Computed values

We ran SCAN+rVV10 on ClCsF6 [R-3m, no. 166] (+1% uniaxial deformation along [11-20]) and found that its strain-induced change in total energy is -0.041 meV per atom and its σ (uniaxial, tension positive) is 0.148 GPa. When As3B7P2Sb2 [R3m, no. 160] ((11-20) biaxial strain, ε_∥ = +3.6%, ε_⊥ = 0) is calculated with GFN1-xTB (tight binding), the strain-induced change in total energy is 38.18 meV per atom and the avg. in-plane stress (+ = tension) is 11.38 GPa. When ordered MgSi0.75Ge0.25N2 [P1, no. 1] (+2.4% [010] uniaxial strain, lateral dimensions fixed) is calculated with PET-OMAD-S+D3(BJ) (machine-learned potential), the strain-induced change in total energy is 5.524 meV per atom and the σ (uniaxial, tension positive) is 6.796 GPa. We ran DFT (LDA) on HgBe3S2Se2 [Pmm2] (-0.8% biaxial strain in the (001) plane) and found that its strain-induced change in total energy is 0.880 meV per atom and its avg. in-plane stress (+ = tension) is -0.962 GPa. We ran DFT-PBEsol on In6WO12 [R-3] (-1.5% biaxial strain in the (0001) plane) and found that its strain-induced change in total energy is 4.521 meV per atom and its avg. in-plane stress (+ = tension) is -4.004 GPa. We ran optPBE-vdW on L10 NiFe [P4/mmm] (+3% uniaxial strain along [100], other dimensions held) (remark: doubtful) and found that its strain-induced change in total energy is 10.29 meV per atom. We ran PET-MAD-S 1.6 (machine-learned potential) on ordered Hf0.2Zr0.8 [Immm, no. 71] ((010) plane strained biaxially by -1%) and found that its strain-induced change in total energy is 2.348 meV per atom and its avg. in-plane stress (+ = tension) is -1.719 GPa. We ran DFT-PBEsol on RbScTe2 [R-3m, no. 166] (-1% uniaxial deformation along [1-100]) and found that its strain-induced change in total energy is 0.452 meV per atom and its σ (uniaxial, tension positive) is -0.441 GPa. When Pd4PtAg4 [I4/mmm] (-1% uniaxial strain along [001]) is calculated with PET-OMat-S (machine-learned potential), the strain-induced change in total energy is 0.362 meV per atom and the σ (uniaxial, tension positive) is -0.675 GPa. We ran DFT-r2SCAN on K2ZnGeCl6 [R3] (+3% biaxial strain in the (10-10) plane, other dimensions held) and found that its strain-induced change in total energy is 2.925 meV per atom and its avg. in-plane stress (+ = tension) is 0.487 GPa. When hexagonal diamond Si [P63/mmc] (+0.5% uniaxial strain along [0001]) is calculated with DFT (LDA), the strain-induced change in total energy is 0.314 meV per atom and the σ (uniaxial, tension positive) is 1.024 GPa. We ran MACE-MPA-0 (machine-learned potential) on BGa2InSb4 [Pm, no. 6] ((001) plane strained biaxially by +3%) and found that its strain-induced change in total energy is 13.66 meV per atom and its avg. in-plane stress (+ = tension) is 2.514 GPa. When ordered Ga0.25Al0.75N [C2/m, no. 12] ((001) plane strained biaxially by -1%) is calculated with DFT-r2SCAN, the strain-induced change in total energy is 3.273 meV per atom and the avg. in-plane stress (+ = tension) is -6.022 GPa. We ran PET-MAD-S 1.6 (machine-learned potential) on Cu3PS4 [Pmn21] (-0.8% biaxial strain in the (001) plane) and found that its strain-induced change in total energy is 1.254 meV per atom and its avg. in-plane stress (+ = tension) is -1.419 GPa. When B2Mn2Rh [Cmmm, no. 65] ([010], [001] shear strain component = +4.5%) is calculated with HSE12s (remark: doubtful), the strain-induced change in total energy is 8.683 meV per atom and the shearing stress (τ) is 5.499 GPa. We ran SG4 on rhombohedral lanthanum aluminate [R-3c, no. 167] ((0001) plane strained biaxially by -1.5%) and found that its strain-induced change in total energy is 7.177 meV per atom and its avg. in-plane stress (+ = tension) is -6.954 GPa. When P [P2/m] (-0.5% uniaxial strain along [010]) is calculated with r²SCAN+D3(BJ), the strain-induced change in total energy is 0.292 meV per atom and the σ (uniaxial, tension positive) is -0.932 GPa. We ran MACE-MPA-0 (machine-learned potential) on magnesium aluminate spinel [Fd-3m, no. 227] (+1% uniaxial deformation along [110]) and found that its strain-induced change in total energy is 0.776 meV per atom and its σ (uniaxial, tension positive) is 2.546 GPa. We ran PET-OMAD-S (machine-learned potential) on MgCdPt2In2 [P-4m2] (+1% biaxial strain in the (001) plane) and found that its strain-induced change in total energy is 1.225 meV per atom and its avg. in-plane stress (+ = tension) is 0.928 GPa. When ordered Rb0.5K0.5SbS2 [C2, no. 5] ((001) plane strained biaxially by +1.6%) is calculated with r²SCAN+SOC, the strain-induced change in total energy is 1.499 meV per atom and the avg. in-plane stress (+ = tension) is 0.456 GPa. When Al2S5SeZn3 [R3, no. 146] ((0001) plane strained biaxially by -1%) is calculated with DFT-PBEsol, the strain-induced change in total energy is 1.305 meV per atom and the avg. in-plane stress (+ = tension) is -1.022 GPa. We ran DFT-PBEsol on CdCu2HfSe2Te2 [Fmm2, no. 42] ((001) plane strained biaxially by -0.5%) and found that its strain-induced change in total energy is 0.225 meV per atom and its avg. in-plane stress (+ = tension) is -0.275 GPa. We ran PBEsol+D3 on rock-salt strontium oxide ((110) plane strained biaxially by -2.4%) and found that its strain-induced change in total energy is 12.48 meV per atom and its avg. in-plane stress (+ = tension) is -5.189 GPa. When Ir3Li3Si2SnTi3 [Imm2, no. 44] ((100) plane strained biaxially by +1.5%) is calculated with DFT-r2SCAN, the strain-induced change in total energy is 6.590 meV per atom and the avg. in-plane stress (+ = tension) is 4.889 GPa.